Simulation summary

r²SCAN run on bixbyite In2O3 (space group Ia-3), C on O's site, charge +2 (remark: such values missed their lab check, which had only other elements) finished: initial-state In 3d binding-energy shift from the perfect crystal (one atom 3.7 Å from the defect's centre) = 1.16 eV